Calculated properties

When an N atom (in C6H18HfN3; bonded to 2 C and Hf) of the adsorbed product of the step Hf(NMe2)4 → Hf(NMe2)3* + NMe2* on bare W(110) (coverage 0.88 per nm²) is calculated with r²SCAN on r²SCAN+rVV10 geometries (remark: the product may have lower forms; the hole is probably overscreened in this small cell; a charge-transfer final state, so the main line may lie higher), the final-state Bader charge of N, including the core-hole charge is -1.19 e and the Bader electron gain ΔN of the adsorbate in response to core ionization (overestimates the transferred charge) is 0.77.
We ran DFT-r2SCAN on a Ga atom (bonded to 4 O; 3.94 Å from the defect) at an O vacancy holding two H (charge +2; as one H on metal and a hydroxyl; the missing O was bonded to 1 In, 1 Ga and 2 Zn; nearest metals Zn at 1.7 Å, Ga at 2.0 Å, Zn at 2.1 Å, In at 3.0 Å and Ga at 3.4 Å) in a-In–Ga–Zn–O with cation ratio In:Ga:Zn = 3:1:2 (remark: such values missed their lab check; a learned potential made the glass; includes a lasting rearrangement of the glass) and found that its ⁷¹Ga quadrupolar coupling constant C_Q is -18.4 MHz and its quadrupolar asymmetry parameter ηQ is 0.72.
We ran r²SCAN-D4//PBE0-D3(BJ) on the gas-phase reaction SrEt2 → SrEt + Et (remark: not checked against measurements) and found that its enthalpy of bond dissociation at 298 K is 156.8 kJ mol⁻¹.
We ran r²SCAN+rVV10 on 1T-PtSe2 monolayer, free-standing, with adjacent upper-face and lower-face Se vacancies at minimum separation and one Rh atom (remark: this method missed its lab check; a lower state that displaces an atom of the sheet isn't counted) and found that its Eb at the lowest-energy site, relative to the free atom (positive = bound) is 5.08 eV, its energy at the most stable site relative to bulk Rh is 0.71 eV and its relative energy of the deepest site (zero: adatom on pristine sheet) is -2.14 eV.
We ran scalar-relativistic Hartree-Fock on a single gas-phase pair of neutral Co and Ru atoms (lowest electronic state found, relative to the separate atoms) (remark: not checked against measurements) and found that its interaction energy at a separation of 0.7 Å is 544.2 eV, its interaction energy at a separation of 0.8 Å is 307.7 eV, its interaction energy at a separation of 0.9 Å is 182.1 eV, its interaction energy at a separation of 1 Å is 110.9 eV, its interaction energy at a separation of 1.1 Å is 68.86 eV and its interaction energy at a separation of 1.2 Å is 44.09 eV.
When the reaction RuOF4(g) + SiH(CH3)3(g) → Ru(s) + SiF4(g) + CO(g) + 2 H2(g) + 2 CH3(g) is calculated with ωB97M(2) with measured sublimation enthalpies (remark: the same calculation in ωB97M-V missed its lab check), the ΔrH(298 K) is -4.68 eV.
We ran B3LYP-D4/C-PCM with no outer waters on the aqueous species Ru(HO2)2(H2O)4²⁺ (octahedral, singlet, ligand bound by 2 O, protonated at O ×2; ligand, in any protonation state: peroxide) and found that its length of the ruthenium–oxygen bond to the ligand is 1.829 angstrom and its length of the Ru–O(aqua) bond is 2.097 angstrom.
We ran r²SCAN+rVV10 on the polar Pca2₁ phase of HfO2 with 6.25 cat.% Al and F on 3.12% of anion sites (stress-free, one quasi-random Hf30Al2O62F2 cell) and found that its mean Born charge of aluminum is 3.38 e, its mean Born charge of hafnium is 5.15 e, its mean Born charge of oxygen is -2.55 e and its mean Born charge of fluorine is -1.52 e.
When the gas-phase dissociation ZnEtF → ZnF + C2H5 is calculated with r²SCAN-D4//ωB97X-D3(BJ) (remark: not checked against measurements), the BDE at 0 K is 2.79 eV.
We ran ωB97M-V without VV10//ωB97X-D3(BJ) on gaseous WCp(NO) (name: (cyclopentadienyl)(nitrosyl)tungsten) (remark: a ground state's spin is unsure; spin-contaminated) and found that its net dipole moment is 5.08 D.
We ran r²SCAN+rVV10 on monoclinic (P21/c) HfO2 with Fe on 18.8% of the cation sites and compensating vacancies on 4.69% of the O sites (stress-free, one quasi-random Hf26Fe6O61 cell) (remark: not checked against measurements) and found that its shortest pseudocubic lattice parameter is 5.092 angstrom, its intermediate pseudo-cubic cell parameter is 5.112 angstrom and its maximum pseudocubic lattice parameter is 5.259 angstrom.
We ran DFT-r2SCAN on (N2)_i in a-InZnO (In:Zn = 1:1) (charge 0, as an N2 molecule, with N bonded to In at 2.34 Å, and N bonded to In at 2.52 Å) (remark: a learned potential made the glass) and found that its N–N bond length is 1.094 angstrom, its highest local vibrational mode frequency of the defect (harmonic, frozen host) is 2372 cm⁻¹ and its mean Bader charge on those nitrogen atoms is -0.07 e.
When the I2 stacking fault on (0001) in Cd in P63/mmc is calculated with RPBE on r²SCAN geometries (remark: not checked against measurements), the fault energy per unit area is 24.2 mJ/m².
When the reaction O-H* + HfCl4 → O-HfCl3* + HCl (first ligand exchange) on hydroxylated hexagonal La2O3(0001) (10.0 OH nm⁻²) (1.20 nm² cell) is calculated with r²SCAN+rVV10 (remark: other bonds change too; the saddle may be that of another motion), the zero-point energy correction to the activation energy from the adsorbed state is -0.01 eV and the zero-point vibrational energy (ZPVE) correction to the TS energy, relative to the separated reactants is 0.06 eV.
When the bcc Mo Σ17(530)/[001] symmetric tilt GB with C solute atoms (1.15 solute atoms per nm²) is calculated with DFT-r2SCAN (remark: this method missed its lab check), the ΔE_seg of the lowest-energy segregation site vs. the most stable bulk Mo site (negative = favourable) is -2.28 eV.
We ran r²SCAN on HSE06 geometries on a vacancy–As defect pair (V_Si–As_Si) in alpha-quartz silica (charge 0, spin 1/2, about C1 symmetry, nucleus: Si with 4 O at 1.60 to 1.69 Å, 2.44 Å from the atom with the most spin) (remark: the isotropic part lacks core polarization) and found that its isotropic ²⁹Si hyperfine parameter A_iso is 12.1 MHz and its A_dip(²⁹Si) (A∥ = A_iso + 2A_dip) is 0.72 MHz.
When initially bare wurtzite ZnO(10-10) after substitution of 8.9 O/nm² by S (1.34 nm² cell) is calculated with r²SCAN+rVV10 (remark: a rebuilt layer, which a real surface needn't reach), the avg. Bader partial charge prior to modification, surface Zn binding 1 added S is 1.28 e, the avg. Bader partial charge, surface Zn carrying 1 added S, after modification is 1.18 e, the mean Zn–O back-bond length before modification, for back bonds that stay intact, surface Zn bonded to 1 of the added S is 1.966 angstrom and the post-modification average Zn–O back-bond distance (unbroken bonds) at surface Zn sites with 1 added S is 1.964 angstrom.
When the NO + Br channel of gas-phase BrNO dissociation is calculated with ωB97M-V//ωB97X-D3(BJ) (remark: not checked against measurements), the BDE at 0 K is 0.98 eV.
We ran DD-PBE0 on HSE06 geometries on interstitial F in IGZO (InGaZnO4) in No. 10 (Ga and Zn ordered in rows, charge 0, spin 1/2, about Cs symmetry, nucleus: Ga with 4 O at 1.81 to 1.86 Å, 1.81 Å from the atom with the most spin) and found that its e²qQ/h for ⁶⁹Ga is 17.5 MHz and its spin density integrated over the atom's Voronoi cell is -0.009 electrons.
We ran transition-state theory on r²SCAN+rVV10 on the reaction [C2H2N3]* + Ru(EtCp)2 → EtCp* + [C2H2N3]Ru(EtCp)* (Ru(EtCp)2 = bis(ethylcyclopentadienyl)ruthenium) at a full inhibitor layer of 1,2,4-triazole (bound by triazole → C2H2N3* + ½ H2; 5.6 per nm²) on bare TiN(100) (1.78 nm² cell, gas at 10 Pa) (remark: not checked against measurements; from a constrained structure, not a true saddle; the final products' energy is unknown; with estimated vibrations) and found that its log10 of net reaction events per site per second at 150 °C, disregarding competing reactions is -96.4, its log10 of net reaction events per site per second at 250 °C, disregarding competing reactions is -78.2 and its log10 of net reaction events per site per second at 350 °C, disregarding competing reactions is -65.8.
We ran CCSD(T)-corrected RPA+rSE//r²SCAN+rVV10 on AlMe2Cl adsorbed on β-Si3N4(0001) with 6.0 F and 6.0 NH per nm² (coverage 0.67 per nm², intact) (remark: not checked against measurements; counts from the monomer, though the vapour can be largely dimers) and found that its adsorption energy E_ads (negative = exothermic) is -0.81 eV.
When a free-standing (110) film of 8 cation layers cut from monoclinic (P21/c) HfO2 (with 1 × (O replaced by NH) on each face per 38 Å² cell) is calculated with r²SCAN on r²SCAN+rVV10 geometries (remark: not checked against measurements), the specific surface energy (mean of both faces, relative to the crystal and free NH3 and H2O at 0 K) is 2.17 J m⁻², the energy with respect to the bulk monoclinic (P21/c) phase and isolated NH3 and H2O molecules at 0 K is 639.7 meV per cation and the energy of reaction of the bare film with NH3 to release H2O, per O replaced by NH (exothermic if negative) is 1.187 eV.
We ran r²SCAN+rVV10//rev-vdW-DF2 on the AlH2* + CuI* → AlH2I* + Cu* step on the (001) surface of θ-CuAl2 with Al termination (remark: this method puts whole depositions too far uphill; the surface itself rearranges) and found that its reaction energy with each species adsorbed separately is 0.13 eV.
We ran ωB97M-V//PBE0-D3(BJ) on the gas-phase reaction MoCl5 + HF → MoFCl4 + HCl (remark: not checked against measurements; the barrier from the reactants' complex may be much higher) and found that its enthalpy of activation at 298 K (one step, relative to separated reactants) is 18.3 kJ mol⁻¹, its single-step Gibbs energy of the transition state relative to separated reactants at 298 K and 1 bar is 60 kJ mol⁻¹, its single-step Gibbs energy of the transition state relative to separated reactants at 500 K and 1 bar is 89 kJ mol⁻¹ and its single-step Gibbs energy of the transition state relative to separated reactants at 700 K and 1 bar is 117 kJ mol⁻¹.
When the CCHCHCHCHO + O → CCHCHCHCO + OH reaction with all species adsorbed on Rh(211) is calculated with r²SCAN+rVV10//rev-vdW-DF2 (remark: not checked against measurements; the slab's lower magnetic state isn't used), the reaction energy with each species adsorbed separately is -0.44 eV.
We ran DFT-PBEsol on GaN (wurtzite), Zn content 4.17% and Ti content 4.17% of cation sites (stress-free, one quasi-random Ga44Zn2Ti2N48 cell) (remark: not checked against measurements) and found that its static dielectric tensor component ε11 = ε22 at constant strain (3 ∥ c) is 10.56 and its static dielectric tensor component ε33 at fixed strain is 11.88.
We ran RPBE//PBE0-D3(BJ) on the gas-phase reaction HfCpCl3 → HfCpCl2 + Cl (remark: not checked against measurements) and found that its heat of reaction, ΔH, at 298 K is 450.4 kJ mol⁻¹.
We ran ωB97X-D3(BJ) on gaseous HfMeCl3⁻ (doublet, anion of: trichloro(methyl)hafnium) and found that its zero-point vibrational energy (ZPVE) is 1.007 eV, its lowest harmonic vibrational frequency is 64 cm⁻¹ and its largest harmonic wavenumber is 3113 cm⁻¹.
When scission of surface-bound CH3C into surface-bound CH3 and a carbon adatom on the Al/Ir termination of IrAl(110) is calculated with optB88-vdW//rev-vdW-DF2 (remark: the same calculation in rev-vdW-DF2 missed its lab check), the activation energy (Ea) relative to the adsorbed reactant state is 1.97 eV.
When Cd on Ta's site at the coherent twin boundary on (112) in tantalum (Ta) in No. 229 (after sliding sideways from the ideal structure) is calculated with DFT-r2SCAN (remark: not checked against measurements), the E_seg at the site nearest the fault plane, negative for binding is -0.006 eV.
When the gas-phase reaction VCl3(NHtBu) → VCl3 + NHtBu is calculated with ωB97M(2)//PBE0-D3(BJ) (remark: not checked against measurements), the enthalpy of bond dissociation at 298 K is 314.5 kJ mol⁻¹.
When the reaction Si-CH3 + H2O → Si-OH + CH4 of one molecule with one Si-CH3 bond in organosilicate glass (SiCOH) with CH3/Si = 1 (Si22C22O33H66 model) (at one 1.84 Å bond picked for a low transition state, with the attacked Si bonded to 3 O and 1 C, and the leaving C to 3 H and 1 Si at angles of 111°, 111° and 112° to the bond) is calculated with transition-state theory on r²SCAN+rVV10 (remark: not checked against measurements; the glass is a bond-switching model; no tunnelling or back reaction), the log₁₀(k0/s⁻¹) at 25 °C, with the zero-point term absorbed into the prefactor k0 is 14.0, the log10 of the first-order rate constant in s⁻¹ at 400 °C for a molecule adjacent to the bond is -1.8, the log10 per-bond rate (s⁻¹, equilibrated with 1 bar of gas, 400 °C) is -5.6, the log₁₀(k0/s⁻¹) at 400 °C, with the zero-point term absorbed into the prefactor k0 is 12.6, the log10 of the first-order rate constant in s⁻¹ at 900 °C for a molecule adjacent to the bond is 3.9 and the log10 per-bond rate (s⁻¹, equilibrated with 1 bar of gas, 900 °C) is -0.9.